First-principles data

[LAK on r²SCAN geometries] amorphous phase of InGaZnO4 (270 K/ps quench), Zn atom (bonded to 5 O at 1.98 to 2.43 Å), defect-free quenched configuration #8 (remark: such values missed their lab check; a learned potential made the glass): ⁶⁷Zn quadrupolar coupling constant C_Q = 21.6 MHz